{"formula": "diamond cubic Si", "sg": "Fd-3m", "case": "S on Si's site next to a vacancy of Si, charge +1, spin 1/2, about Cs symmetry, nucleus: Si with 4 Si at 2.35 to 2.36 Å, 5.89 Å from the atom with the most spin", "xc": "HSE", "remark": "the isotropic part lacks core polarization", "A_iso(²⁹Si) [MHz]": -11.4, "b(²⁹Si) (A∥ = a + 2b) [MHz]": -1.81}
{"formula": "alpha-AlF3", "sg": "R-3c", "case": "interstitial O", "xc": "G0W0 from r2SCAN + r2SCAN relaxation energies", "remark": "a lower state may be missing; the host's gap may be too narrow; not converged with the cell's size; not checked against measurements", "(+1/0) charge transition level above the VBM [eV]": 3.28, "(0/-1) charge transition level above the VBM [eV]": 8.00}
{"formula": "aqueous [VO(H3SiO4)(OH)2]", "case": "tetrahedral, singlet, ligand bound by 1 O, protonated at O ×3; ligand, in any protonation state: silicate", "xc": "B3LYP-D4/C-PCM with no outer waters", "maximum harmonic vibrational wavenumber [cm^-1]": 3811}
{"formula": "rearranged model of amorphous InGaZnO4 with OH termination in which chlorine replaces 5.2 OH groups per square nanometer", "case": "1.16 nm² supercell", "xc": "r2SCAN+rVV10", "remark": "a rebuilt layer, which a real surface needn't reach; one patch of a glass that a learned potential made", "initial mean Bader charge of surface In later bonded to 2 added Cl [e]": 1.98, "mean net atomic charge (Bader) after modification, surface In with 2 added Cl neighbours [e]": 1.89, "mean interatomic distance, prior to modification, along the In–O back bonds that stay intact, for surface In binding 2 added Cl [Å]": 2.204, "⟨d(In–O)⟩ of the intact back bonds after modification for surface In bonded to 2 of the added Cl atoms [Å]": 2.122}